Simulation summary

At the rev-vdW-DF2 level, monolayer HfSe2 on monolayer ZrSe2 (parallel, AbC BcA stacking) (site letters run upward, cations lowercase and anions uppercase, layers constrained to equal in-plane lattice constants) (remark: not checked against measurements; sensitive to the choice of valence shells) shows an interlayer sliding energy measured from the AbC AbC registry of 36.28 meV per unit cell and an interlayer separation measured between the facing planes of atoms of 3.176 angstrom.

According to optB86b-vdW, a parallel SnSe2 homobilayer with the stacking sequence AbC BcA (site letters run upward through the stack, cations lowercase and anions uppercase) (remark: not checked against measurements; sensitive to the choice of valence shells) has an interlayer sliding energy measured from the AbC AbC registry of 35.02 meV per unit cell and an interlayer separation measured between the facing planes of atoms of 3.124 angstrom.